According to optB88-vdW, VReS3Se (P3m1) has a magnetic moment per atom of 0.18 μB/atom.